Computed values

DFT-HSE06 gives Zr4NiGa in P4/mcc a volume of 19 Å³ per atom.
DFT-HSE06 gives orthorhombic Bi₄Pt₂Rb₃Cs in Amm2, No. 38 a mean distance from Rb to its 2 nearest neighbours of 3.498 Å.
DFT-PBEsol gives a tetragonal NbTi₂CN₂(100) slab in I4mm, No. 107 (t_film = 6.1 Å) a surface energy of 3.1 J/m².
DFT-PBEsol gives a rhombohedral PdMnS₂(10-10) slab in R-3m, No. 166 (t_film = 3.6 Å) a mean distance to the nearest neighbour of 2.182 Å, a distance between the film's outermost nuclei of 3.758 Å and a shortest distance between two atoms of 2.093 Å.